Relaxed structures from a DFT study of Ga on Al's site near the interface of amorphous Al2O3 on amorphous InGa3Zn2O8

They can include metastable forms and reference structures, such as a clean host or a free molecule. Learned potentials proposed many of the starting structures, and made any amorphous part.

A periodic cell (Al51Ga31In10O158Zn20), relaxed in r2SCAN:
270
Lattice="11 0 0 0 11 0 0 0 25.3497" pbc="T T T"
Ga 8.355 4.067 0.21
O 7.935 9.441 0.228
O 0.304 9.94 0.294
In 2.504 3.908 0.431
Zn 3.6 0.741 0.699
Zn 7.601 0.374 0.756
O 5.519 7.199 0.788
Ga 5.521 5.195 0.906
Ga 3.43 7.34 1.033
Ga 9.62 9.124 0.967
O 3.662 5.47 1.189
O 8.978 5.573 1.162
O 1.526 7.765 1.238
O 5.617 3.11 1.271
In 0.015 6.218 1.294
O 8.927 2.918 1.577
O 0.32 1.029 1.749
O 2.892 2.301 1.704
Zn 10.869 2.909 1.673
O 3.313 10.148 1.738
Zn 1.468 9.745 1.915
O 6.27 0.304 2.19
O 8.99 10.573 2.18
O 0.755 4.473 2.356
O 9.881 7.841 2.366
Ga 5.998 2.04 2.64
O 5.998 5.483 2.769
Zn 8.324 6.45 2.785
O 3.911 7.849 2.808
O 7.226 8.009 3.063
Ga 10.307 0.403 3.168
Zn 8.594 3.721 3.25
Ga 5.605 7.252 3.285
Ga 2.791 2.013 3.48
Ga 3.862 9.871 3.46
In 7.286 10.005 3.497
O 0.398 9.863 3.615
O 7.263 2.428 3.939
O 4.618 2.514 3.899
Zn 4.756 4.544 3.851
O 0.954 6.729 3.892
Ga 10.739 8.104 3.986
O 2.856 0.343 4.147
Ga 1.259 4.818 4.095
O 10.009 1.856 4.296
O 8.696 5.26 4.311
Zn 2.804 7.136 4.345
O 5.416 9.81 4.439
O 1.733 2.946 4.617
O 3.11 5.202 4.675
O 8.635 10.685 4.967
O 5.166 7.229 5.14
O 2.947 8.914 5.067
Ga 8.313 1.536 5.212
Zn 1.611 10.351 5.157
Ga 5.475 2.458 5.58
O 5.899 4.263 5.604
O 10.057 8.022 5.66
O 0.523 4.714 5.846
Zn 10.718 2.911 5.852
Ga 4.623 8.854 5.976
O 6.665 1.187 6.162
In 7.805 4.998 6.217
Zn 4.808 5.849 6.369
O 8.764 2.886 6.494
In 2.441 3.863 6.544
Zn 10.748 6.338 6.606
In 9.129 9.585 6.711
O 0.566 10.305 6.719
O 4.043 2.434 6.762
O 4.534 10.451 7.015
O 7.095 9.172 7.233
Ga 6.311 10.818 7.383
O 0.953 2.458 7.45
O 9.181 5.764 7.496
O 1.341 7.054 7.491
O 6.31 6.017 7.633
O 3.658 5.095 7.738
Zn 1.528 0.601 7.764
O 4.223 8.048 7.785
Ga 0.865 8.749 7.784
O 8.867 0.267 8.084
Ga 4.447 1.908 8.469
In 8.027 2.216 8.454
O 10.123 8.866 8.492
O 6.124 1.149 8.727
Zn 2.908 6.714 8.691
Ga 3.866 9.778 8.689
In 6.186 7.819 8.773
O 3.142 0.738 8.917
Ga 5.436 4.831 8.912
O 2.037 9.519 8.927
O 7.117 3.995 9.06
Ga 0.362 2.738 9.216
Zn 8.772 5.126 9.249
O 9.636 3.216 9.521
O 0.248 0.881 9.736
O 4.508 3.296 9.666
O 5.477 9.677 9.665
O 1.625 3.958 9.8
Ga 9.596 10.926 9.785
O 4.86 6.295 9.948
Ga 9.512 7.9 9.922
O 7.79 7.307 9.978
Zn 1.9 0.04 10.375
O 10.081 6.225 10.366
Zn 6.301 0.216 10.577
O 8.206 0.978 10.573
O 2.143 6.937 10.621
Ga 3.087 3.349 10.814
O 9.809 9.469 10.993
In 0.78 5.414 11.15
O 2.994 9.821 11.342
O 2.456 1.768 11.533
In 9.134 2.577 11.641
Zn 7.846 6.299 11.727
Ga 4.431 6.366 11.743
Ga 2.206 8.301 11.897
O 5.312 1.034 12.049
O 0.003 3.517 11.97
O 3.516 4.68 12.037
O 8.23 4.454 12.134
O 6.08 6.891 12.395
Zn 3.667 0.192 12.527
O 10.291 1.094 12.822
Ga 1.069 1.58 12.793
Ga 9.86 9.097 12.838
O 3.501 7.468 12.969
O 8.51 7.827 12.958
O 0.645 8.329 12.998
O 0.63 5.642 13.272
Ga 6.18 1.879 13.387
O 1.952 0.088 13.5
Ga 6.744 8.239 13.509
O 8.025 2.118 13.614
O 5.988 3.691 13.646
Al 0.073 4.05 13.685
Zn 4.104 4.135 13.758
Al 7.835 4.083 13.818
O 6.586 10.036 13.751
O 1.305 2.853 14.073
Al 0.716 7.052 14.269
O 9.733 10.026 14.417
Ga 9.46 0.947 14.572
O 9.561 4.017 14.583
O 7.517 5.605 14.767
Al 3.754 7.492 14.795
O 4.22 5.701 15.011
O 5.532 1.367 15.101
O 5.775 7.617 15.062
O 3.36 9.296 15.067
Al 2.003 10.48 15.125
O 2.107 6.785 15.263
O 10.352 7.287 15.325
Al 6.502 10.852 15.284
O 3.316 3.424 15.501
Al 5.899 5.785 15.596
Al 8.787 6.501 15.717
Al 1.485 2.502 15.845
O 8.099 0.361 15.894
O 10.572 1.893 15.891
Al 2.572 5.122 15.879
Al 9.972 9.004 15.923
O 2.331 0.944 16.044
O 0.693 9.671 16.048
O 0.876 4.276 16.11
O 8.29 8.231 16.062
Al 4.825 2.695 16.16
Al 9.899 3.579 16.383
O 5.868 4.122 16.459
O 5.756 9.82 16.477
Al 6.609 8.228 16.693
Al 4.091 9.374 16.688
O 8.178 2.864 16.923
O 9.053 5.184 16.905
O 4.121 7.668 17.012
O 6.753 6.387 17.133
Al 7.399 4.408 17.327
Al 8.079 1.208 17.456
O 2.712 5.313 17.621
O 4.396 1.942 17.657
O 2.974 10.185 17.669
O 1.635 2.532 17.803
Al 1.199 9.627 17.781
Al 2.77 1.018 17.925
Al 2.942 6.991 18.13
O 10.27 9.12 18.135
O 10.385 3.458 18.22
Al 1.254 4.346 18.238
O 1.475 7.953 18.203
O 6.637 0.619 18.292
O 6.921 8.564 18.415
O 9.438 0.8 18.518
O 0.991 0.211 18.599
Al 0.013 1.806 18.57
O 0.192 5.737 18.571
Al 7.331 6.853 18.872
Al 10.833 7.437 18.948
O 7.598 4.779 19.044
Al 9.55 5.054 18.976
O 9.067 6.87 19.083
Al 5.231 1.558 19.204
Al 6.504 10.105 19.333
Al 9.532 10.226 19.383
O 3.521 0.906 19.67
O 3.502 6.846 19.785
O 4.939 9.347 19.817
O 1.938 4.268 20.032
O 5.983 6.427 19.965
O 6.043 2.932 20.09
O 0.568 1.901 20.276
O 8.024 9.961 20.265
Al 6.22 4.699 20.438
Al 1.083 0.156 20.488
O 5.874 0.498 20.602
Al 4.937 7.76 20.616
O 2.196 9.731 20.574
O 9.862 4.71 20.702
O 0.282 7.5 20.665
Al 3.863 10.46 20.717
Al 3 5.49 20.787
O 10.524 10.352 20.799
Al 1.403 3.063 21.241
O 4.455 4.639 21.348
Al 6.646 1.875 21.469
Al 0.149 5.824 21.539
Al 1.814 8.154 21.534
O 6.584 8.11 21.76
O 7.266 5.054 21.902
O 1.912 6.279 21.925
O 3.712 8.253 21.892
Al 7.722 9.476 21.948
O 8.301 2.387 22.001
O 2.799 2.494 22.238
Al 8.895 4.306 22.18
O 1.148 0.4 22.276
O 0.553 4.037 22.406
O 4.025 10.972 22.482
Al 10.742 10.205 22.615
Al 4.238 3.466 22.678
Al 6.679 6.527 22.746
O 9.241 9.064 22.747
O 7.187 0.021 22.842
O 5.701 2.483 22.834
O 9.889 6.079 22.763
O 0.922 8.837 23.049
Al 2.599 0.885 23.055
O 5.106 6.467 23.404
Al 8.509 1.332 23.456
Al 4.252 7.952 23.52
Al 9.409 7.501 23.601
Al 5.466 10.886 23.564
O 10.049 0.499 23.856
O 9.316 3.85 23.94
O 7.732 7.132 24.032
Al 0.083 4.021 24.071
O 5.437 9.196 24.103
O 4.088 3.553 24.427
O 2.16 0.611 24.705
O 2.943 8.031 24.668
Al 5.799 2.683 24.807
Al 1.144 8.424 24.811
O 5.139 0.945 24.906
O 7.581 1.854 24.855
O 6.657 4.466 24.931
O 0.965 5.205 25.024
O 10.392 7.732 25.039
O 0.538 2.639 25.079
Ga 6.662 8.206 25.144
Al 0.45 0.799 25.233

A periodic cell (Al51Ga31In10O158Zn20), relaxed in r2SCAN:
270
Lattice="11 0 0 0 11 0 0 0 25.3497" pbc="T T T"
Ga 8.348 3.906 0.233
O 7.914 9.448 0.198
O 0.281 9.905 0.287
In 2.487 3.883 0.435
Zn 3.594 0.671 0.681
Zn 7.604 0.379 0.75
O 5.539 7.167 0.812
Ga 9.596 9.095 0.938
Ga 5.501 5.187 0.983
Ga 3.397 7.317 1.02
O 5.762 3.177 1.217
O 3.646 5.443 1.191
O 8.929 5.454 1.181
O 1.487 7.724 1.211
In 10.96 6.183 1.255
O 8.945 2.811 1.619
O 2.973 2.279 1.682
Zn 10.892 2.864 1.705
O 3.285 10.098 1.728
O 0.341 0.986 1.767
Zn 1.435 9.701 1.908
O 6.274 0.35 2.182
O 8.979 10.552 2.162
O 0.752 4.456 2.336
O 9.847 7.795 2.335
Ga 6.016 2.086 2.634
O 5.985 5.48 2.816
Zn 8.284 6.408 2.786
O 3.879 7.811 2.802
O 7.22 8 3.066
Ga 10.286 0.374 3.178
Zn 8.659 3.682 3.279
Ga 5.586 7.271 3.296
Ga 2.803 2.003 3.463
Ga 3.828 9.847 3.455
In 7.272 10.007 3.483
O 0.372 9.824 3.608
O 4.628 2.531 3.878
Zn 4.75 4.569 3.932
O 0.93 6.71 3.886
O 7.261 2.448 3.954
Ga 10.696 8.068 3.968
O 2.841 0.333 4.129
Ga 1.244 4.803 4.085
O 9.998 1.853 4.293
O 8.697 5.24 4.319
Zn 2.77 7.131 4.361
O 5.4 9.774 4.399
O 1.738 2.941 4.585
O 3.084 5.204 4.698
O 8.645 10.675 4.943
O 5.15 7.219 5.149
O 2.937 8.912 5.061
Zn 1.589 10.343 5.144
Ga 8.298 1.519 5.22
Ga 5.474 2.442 5.577
O 5.886 4.253 5.641
O 10.015 7.995 5.642
O 0.505 4.691 5.834
Zn 10.694 2.899 5.873
Ga 4.618 8.85 5.976
O 6.642 1.14 6.126
In 7.796 4.984 6.23
Zn 4.792 5.87 6.414
O 8.747 2.857 6.512
In 2.43 3.862 6.537
Zn 10.736 6.325 6.599
O 4.028 2.428 6.743
In 9.117 9.572 6.709
O 0.532 10.291 6.699
O 4.529 10.444 6.999
O 7.079 9.16 7.21
O 0.948 2.451 7.449
Ga 6.304 10.809 7.407
O 9.186 5.727 7.502
O 1.346 7.045 7.451
O 6.306 6.015 7.651
Zn 1.493 0.577 7.771
O 3.637 5.09 7.752
O 4.211 8.042 7.792
Ga 0.851 8.731 7.767
O 8.841 0.246 8.103
Ga 4.429 1.919 8.457
In 8.031 2.219 8.496
O 10.115 8.821 8.471
O 6.115 1.174 8.71
Zn 2.878 6.701 8.712
Ga 3.852 9.782 8.677
In 6.177 7.824 8.781
O 3.136 0.733 8.897
Ga 5.437 4.832 8.941
O 2.016 9.533 8.893
O 7.118 4.002 9.081
Ga 0.366 2.739 9.217
Zn 8.768 5.132 9.271
O 9.648 3.226 9.546
O 5.489 9.713 9.623
O 0.243 0.877 9.721
O 4.494 3.297 9.665
O 1.607 3.96 9.827
Ga 9.578 10.947 9.812
Ga 9.507 7.906 9.932
O 4.854 6.301 9.966
O 7.78 7.324 9.985
Zn 1.903 0.041 10.368
O 10.056 6.229 10.396
Zn 6.29 0.247 10.573
O 8.198 1.019 10.578
O 2.094 6.93 10.615
Ga 3.077 3.35 10.827
O 9.799 9.48 10.993
In 0.743 5.396 11.202
O 3.005 9.803 11.306
O 2.446 1.749 11.503
In 9.157 2.607 11.684
Zn 7.857 6.316 11.741
Ga 4.447 6.367 11.769
Ga 2.199 8.295 11.885
O 3.532 4.678 12.043
O 5.309 1.036 12.057
O 0.002 3.535 12.073
O 8.197 4.463 12.137
O 6.089 6.906 12.414
Zn 3.668 0.173 12.516
O 10.284 1.051 12.807
Ga 1.058 1.552 12.77
Ga 9.863 9.123 12.851
O 3.501 7.481 12.968
O 8.516 7.845 12.97
O 0.639 8.345 12.992
O 0.667 5.66 13.303
Ga 6.185 1.872 13.401
O 1.96 0.056 13.481
Ga 6.754 8.248 13.537
O 8.03 2.117 13.621
O 5.988 3.683 13.672
Zn 4.105 4.133 13.769
Al 7.829 4.1 13.828
O 6.584 10.045 13.769
Al 0.163 4.073 13.851
O 1.379 2.789 14.036
Al 0.724 7.084 14.279
O 9.722 10.03 14.446
Ga 9.453 0.947 14.578
O 9.539 4.031 14.59
O 7.508 5.618 14.789
Al 3.764 7.519 14.805
O 4.215 5.718 15.006
O 5.528 1.369 15.114
O 5.782 7.628 15.087
O 3.403 9.321 15.083
Al 2.033 10.486 15.122
O 2.116 6.839 15.275
O 10.358 7.298 15.338
Al 6.496 10.853 15.306
O 3.32 3.445 15.514
Al 5.889 5.804 15.619
Al 8.795 6.507 15.72
Al 1.518 2.522 15.811
O 8.086 0.384 15.91
O 10.57 1.916 15.878
O 0.851 4.312 15.856
Al 2.554 5.154 15.852
O 2.338 0.96 16.037
Al 9.981 9.011 15.957
O 0.717 9.67 16.032
O 8.294 8.227 16.086
Al 4.829 2.711 16.162
Al 9.858 3.58 16.375
O 5.858 4.141 16.476
O 5.776 9.82 16.513
Al 6.624 8.228 16.736
Al 4.109 9.376 16.727
O 9.046 5.201 16.928
O 8.159 2.889 16.955
O 4.115 7.664 17.017
O 6.734 6.388 17.176
Al 7.376 4.441 17.361
Al 8.048 1.226 17.473
O 2.655 5.318 17.6
O 4.397 1.964 17.66
O 2.97 10.213 17.655
O 1.637 2.588 17.759
Al 1.216 9.645 17.763
Al 2.773 1.044 17.909
Al 2.945 6.992 18.146
O 10.269 9.141 18.095
O 10.415 3.492 18.187
O 1.485 7.978 18.227
O 6.622 0.636 18.331
Al 1.282 4.354 18.343
O 9.45 0.835 18.483
Al 0.015 1.823 18.523
O 6.932 8.562 18.462
O 0.991 0.235 18.573
O 0.214 5.752 18.589
Al 9.553 5.082 18.946
Al 7.336 6.858 18.93
Al 10.841 7.46 18.947
O 7.6 4.802 19.083
O 9.084 6.891 19.077
Al 5.225 1.583 19.212
Al 9.539 10.264 19.344
Al 6.467 10.087 19.38
O 3.485 0.964 19.668
O 4.82 9.372 19.669
O 3.545 6.814 19.776
O 6.049 2.938 20.131
O 1.97 4.259 20.07
O 6.05 6.463 20.093
O 0.562 1.918 20.239
O 8.045 10.089 20.234
Al 1.077 0.17 20.471
Al 6.235 4.724 20.528
O 5.804 0.49 20.625
O 2.196 9.762 20.592
O 9.87 4.719 20.67
O 0.275 7.522 20.67
Al 4.994 7.849 20.652
Al 3.871 10.502 20.675
Al 3.025 5.511 20.822
O 10.531 10.341 20.767
Al 1.385 3.047 21.249
O 4.454 4.627 21.4
Al 6.652 1.845 21.485
Al 0.125 5.85 21.523
Al 1.813 8.167 21.534
O 6.334 8.584 21.646
O 1.876 6.257 21.927
O 3.669 8.194 21.895
Al 7.69 9.578 21.902
O 8.335 2.356 21.982
O 7.269 4.889 22.037
Al 8.963 4.23 22.149
O 1.092 0.424 22.27
O 2.765 2.471 22.26
O 0.475 3.978 22.401
O 3.996 10.955 22.479
Al 10.713 10.194 22.59
Al 4.205 3.418 22.674
O 9.187 9.069 22.719
O 5.699 2.482 22.848
O 9.872 6.051 22.761
O 7.183 0.107 22.861
Al 2.562 0.842 23.048
O 0.901 8.844 23.041
Al 8.515 1.356 23.465
Al 6.646 5.764 23.459
O 5.077 6.398 23.48
Al 9.333 7.486 23.549
Al 4.267 7.909 23.501
Al 5.449 10.826 23.532
O 10.027 0.489 23.881
O 9.309 3.801 23.954
O 7.682 7.077 24.047
Al 0.075 3.984 24.08
O 5.382 9.177 24.161
O 4.091 3.51 24.436
O 2.93 7.987 24.65
O 2.146 0.573 24.703
Al 5.749 2.612 24.773
O 6.671 4.575 24.845
Al 1.119 8.389 24.788
O 5.154 0.892 24.901
O 7.579 1.935 24.869
O 0.958 5.178 25.009
O 10.34 7.707 24.998
O 0.541 2.611 25.099
Ga 6.639 8.206 25.128
Al 0.438 0.762 25.24

A periodic cell (Al51Ga31In10O158Zn20, charge +1, net moment 1 μB), relaxed in r2SCAN:
270
Lattice="11 0 0 0 11 0 0 0 25.3497" pbc="T T T"
Ga 8.279 4.332 0.194
In 2.483 3.819 0.331
O 7.942 9.234 0.273
O 0.355 9.928 0.307
Zn 7.116 0.066 0.444
Ga 7.225 7.53 0.358
O 5.502 6.988 0.612
Zn 3.618 0.688 0.651
Ga 5.413 5.076 1.002
O 8.317 6.044 1.05
Ga 3.491 7.295 0.98
Ga 9.676 9.16 0.977
O 5.733 3.136 1.188
O 3.565 5.394 1.174
O 1.598 7.784 1.206
In 0.126 6.295 1.354
O 8.998 3.405 1.57
O 0.266 1.067 1.729
O 2.958 2.28 1.664
Zn 10.861 2.931 1.653
O 3.356 10.138 1.737
Zn 1.522 9.721 1.923
O 6.219 0.291 2.162
O 9.045 10.495 2.219
O 0.603 4.53 2.42
O 9.929 7.795 2.391
Ga 6.05 2.046 2.597
O 5.921 5.437 2.821
O 3.963 7.808 2.753
O 7.159 8.015 2.807
Zn 8.381 6.501 2.98
Ga 10.323 0.389 3.187
Ga 5.612 7.218 3.339
Ga 2.835 2.017 3.449
Zn 8.586 3.774 3.362
In 7.326 10.006 3.427
Ga 3.931 9.888 3.451
O 0.465 9.871 3.618
O 7.346 2.384 3.851
O 4.674 2.508 3.862
O 0.991 6.75 3.862
Zn 4.735 4.529 3.969
Ga 10.793 8.134 4.017
O 2.923 0.358 4.141
Ga 1.262 4.827 4.117
O 10.024 1.857 4.303
Zn 2.83 7.154 4.304
O 8.666 5.313 4.427
O 5.489 9.753 4.411
O 1.788 2.979 4.568
O 3.106 5.245 4.735
O 3.023 8.918 5.02
O 8.649 10.662 4.953
Ga 8.31 1.508 5.206
O 5.253 7.212 5.168
Zn 1.694 10.366 5.173
Ga 5.428 2.41 5.601
O 10.036 8.002 5.648
O 5.89 4.207 5.656
O 0.505 4.699 5.845
Zn 10.677 2.913 5.889
Ga 4.681 8.845 5.981
O 6.641 1.142 6.097
In 7.756 4.974 6.343
Zn 4.769 5.864 6.403
O 8.736 2.859 6.497
In 2.414 3.86 6.571
Zn 10.733 6.326 6.631
In 9.114 9.565 6.712
O 0.594 10.286 6.695
O 3.994 2.405 6.762
O 4.536 10.447 6.992
O 7.075 9.155 7.212
Ga 6.313 10.812 7.384
O 0.933 2.458 7.454
O 9.195 5.74 7.543
O 1.348 7.048 7.462
O 6.282 6.025 7.645
Zn 1.494 0.592 7.786
O 3.64 5.084 7.76
O 4.226 8.04 7.773
Ga 0.869 8.739 7.782
O 8.855 0.245 8.082
Ga 4.433 1.905 8.475
In 8.036 2.202 8.485
O 10.125 8.848 8.482
O 6.122 1.16 8.699
Zn 2.893 6.714 8.71
Ga 3.859 9.778 8.67
In 6.18 7.819 8.8
O 3.137 0.723 8.911
Ga 5.426 4.826 8.932
O 2.036 9.504 8.93
O 7.123 4.004 9.003
Ga 0.364 2.737 9.237
Zn 8.788 5.119 9.309
O 9.637 3.21 9.54
O 5.481 9.695 9.635
O 0.254 0.866 9.712
O 4.51 3.287 9.675
O 1.628 3.956 9.806
Ga 9.595 10.918 9.789
Ga 9.52 7.899 9.931
O 4.859 6.295 9.96
O 7.798 7.299 9.978
Zn 1.909 0.034 10.386
O 10.09 6.231 10.396
Zn 6.294 0.222 10.576
O 8.204 0.984 10.561
O 2.135 6.938 10.621
Ga 3.086 3.343 10.828
O 9.812 9.469 10.996
In 0.789 5.41 11.177
O 3.007 9.811 11.34
O 2.446 1.759 11.527
In 9.138 2.567 11.668
Zn 7.857 6.309 11.749
Ga 4.438 6.365 11.761
Ga 2.208 8.298 11.904
O 5.309 1.039 12.042
O 0.003 3.515 11.986
O 3.516 4.679 12.042
O 8.229 4.454 12.132
O 6.087 6.902 12.396
Zn 3.679 0.175 12.537
O 10.293 1.076 12.828
Ga 1.073 1.565 12.804
Ga 9.867 9.1 12.851
O 3.501 7.465 12.976
O 8.513 7.835 12.964
O 0.645 8.324 13.002
O 0.638 5.638 13.293
Ga 6.179 1.879 13.387
O 1.963 0.075 13.5
Ga 6.747 8.246 13.52
O 8.026 2.115 13.611
O 5.99 3.692 13.639
Al 0.077 4.046 13.708
O 6.582 10.044 13.744
Zn 4.108 4.135 13.767
Al 7.83 4.088 13.82
O 1.304 2.839 14.079
Al 0.72 7.054 14.284
O 9.736 10.02 14.438
Ga 9.459 0.934 14.587
O 9.555 4.009 14.593
O 7.52 5.607 14.776
Al 3.759 7.497 14.808
O 4.223 5.704 15.012
O 5.527 1.368 15.097
O 5.781 7.618 15.067
O 3.378 9.3 15.074
Al 2.019 10.479 15.13
O 2.113 6.792 15.275
O 10.357 7.281 15.341
Al 6.496 10.852 15.282
O 3.319 3.425 15.503
Al 5.9 5.792 15.604
Al 8.789 6.5 15.728
Al 1.497 2.504 15.849
O 8.087 0.37 15.896
O 10.567 1.886 15.908
Al 2.579 5.127 15.882
O 2.345 0.949 16.043
Al 9.982 8.998 15.951
O 0.713 9.661 16.046
O 0.884 4.275 16.105
O 8.292 8.226 16.075
Al 4.827 2.696 16.163
Al 9.877 3.563 16.389
O 5.865 4.125 16.453
O 5.766 9.819 16.479
Al 6.611 8.227 16.706
Al 4.103 9.375 16.702
O 9.04 5.177 16.921
O 8.16 2.861 16.957
O 4.128 7.666 17.012
O 6.736 6.387 17.154
Al 7.376 4.411 17.346
Al 8.058 1.197 17.468
O 2.719 5.306 17.627
O 4.417 1.956 17.67
O 2.983 10.198 17.67
O 1.638 2.527 17.803
Al 1.222 9.626 17.776
Al 2.79 1.03 17.924
Al 2.968 6.981 18.143
O 10.277 9.111 18.106
O 10.387 3.457 18.209
Al 1.25 4.341 18.221
O 1.506 7.957 18.222
O 6.63 0.594 18.316
O 6.917 8.563 18.428
O 9.425 0.78 18.514
Al 0.001 1.791 18.538
O 0.202 5.746 18.54
O 0.98 0.202 18.593
Al 9.553 5.078 18.923
Al 7.338 6.863 18.899
Al 10.85 7.443 18.923
O 7.573 4.819 19.059
O 9.082 6.888 19.055
Al 5.259 1.554 19.222
Al 6.48 10.08 19.37
Al 9.513 10.196 19.365
O 3.539 0.914 19.666
O 3.568 6.786 19.783
O 4.872 9.336 19.759
O 1.897 4.258 20.039
O 6.125 2.913 20.103
O 6.102 6.512 20.141
O 0.52 1.881 20.258
O 8.025 9.915 20.274
Al 1.025 0.14 20.475
Al 6.263 4.712 20.487
O 5.911 0.478 20.635
O 9.863 4.742 20.649
O 0.29 7.505 20.648
O 2.145 9.726 20.561
Al 4.923 7.78 20.674
Al 3.801 10.436 20.666
Al 3.017 5.446 20.779
O 10.486 10.317 20.8
Al 1.328 3.052 21.223
O 4.463 4.538 21.296
Al 6.747 1.852 21.457
Al 0.147 5.84 21.472
Al 1.81 8.137 21.537
O 6.313 8.54 21.835
O 1.898 6.218 21.905
O 3.647 8.237 21.896
O 8.402 2.373 22.036
O 7.289 4.853 21.992
Al 7.732 9.566 21.993
Al 8.999 4.232 22.146
O 2.723 2.495 22.228
O 1.084 0.388 22.27
O 3.954 0.011 22.413
O 0.393 3.932 22.403
Al 4.224 3.362 22.61
Al 10.724 10.176 22.616
O 7.257 0.115 22.841
O 5.705 2.384 22.812
O 9.975 6.054 22.768
O 9.221 9.047 22.782
Al 2.535 0.878 23.02
O 0.92 8.821 23.05
O 5.025 6.34 23.227
Al 6.602 5.756 23.361
Al 5.456 10.894 23.359
Al 8.546 1.354 23.522
Al 4.357 7.902 23.475
Al 9.398 7.454 23.573
O 5.533 9.195 23.841
O 10.06 0.478 23.91
O 9.261 3.93 24.01
O 7.74 6.957 23.973
Al 0.032 4.063 24.086
O 4.103 3.421 24.383
O 3.031 8.031 24.643
O 2.162 0.629 24.691
Al 5.828 2.587 24.736
O 6.57 4.521 24.742
Al 1.196 8.415 24.788
O 5.229 0.79 24.882
O 7.57 1.825 24.903
O 10.402 7.701 25.048
O 0.551 2.66 25.063
O 0.927 5.211 25.066
Al 0.443 0.796 25.231
